Calculated properties

rVV10 predicts that a Ni atom occupying a Pd lattice site in Pt-Pd-Al compound Pt6PdAl in No. 123 (substituted fraction x = 1/4) has a density of states within about 0.4 eV of the Fermi level of 1.000 states/eV per atom.
sX-LDA predicts that a (100) slab of lithium tungsten oxide-IV (9.8 Å thick) has an electron affinity of 2.26 eV.
N12 gives a (010) slab of mercury indium selenide Hg2InSe in No. 12 (10.2 Å thick) (remark: doubtful: it includes the strain energy of another functional's geometry) a surface energy of 0.16 J/m².
GFN1-xTB (tight binding) gives neutral antisite Se on the S sublattice (site 2 of 4) in Pt5S4Se5Te in No. 156 (simulation box of 45 atoms) a density of states within about 0.4 eV of the Fermi level of 0.313 states/eV per atom.
DFT-HSE06 predicts that a (010) slab of LiLa2SbO6 in No. 14 (11.5 Å thick) has an ionization potential of 6.64 eV.
DFT-r2SCAN gives an Ag atom occupying a Cu lattice site in copper indium chromium sulfide CuInCrS4 in No. 74 (substituted fraction x = 1/4) a lattice constant a of 7.122 Å, a lattice constant b of 7.364 Å, a lattice constant c of 10.35 Å, a mean distance from the doped site to its 4 nearest neighbours of 2.461 Å and a change in volume per atom of 2.142 %.
DFT-r2SCAN gives NaAgGa2Te4 in I-42m (remark: doubtful) a hole mass (harmonic mean over directions) of 0.268 m_e.
DFT (LDA) gives the Ir-Ag-Rh compound Ir4Ag2Rh in No. 63 (remark: doubtful: it includes the strain energy of another functional's geometry) a formation energy of 0.28 eV per atom.
DFT-HSE06 predicts that a (10-10) slab of lithium cerium antimonide Li3CeSb2 in No. 164 (3.9 Å thick) has a largest spin moment on one atom of 0.999 μB.
BEEF-vdW gives an O atom occupying a C lattice site (site 1 of 2) in titanium vanadium carbide Ti5V2C3 in No. 166 (substituted fraction x = 1/12) (remark: doubtful: the cells may differ in a second way, such as a distortion that only some of them made, so their differences needn't come from the stated change) a density of states within about 0.4 eV of the Fermi level of 0.842 states/eV per atom.
DFT-r2SCAN gives a (10-11) slab of Ag-In compound Ag7In6 in No. 166 (9.6 Å thick) a surface energy of 0.59 J/m².
DFT-PBEsol gives an As atom occupying a Ge lattice site (site 1 of 2) in ordered Y4Ge2.5Sn0.5 in No. 82 (substituted fraction x = 1/10) a density of states within about 0.4 eV of the Fermi level of 0.534 states/eV per atom.